Simulation summary

At the DFT-r2SCAN level, the Ti-doped Σ13 (510)[001] symmetric tilt GB in fcc Cu (substituting for Cu, 3.07 solute atoms per nm²) shows a shortest Ti–Cu interatomic distance of 2.66 Å, a Q_Bader of solute Ti of 1.46 e and a normal expansion relative to the clean grain boundary of 0.04 Å.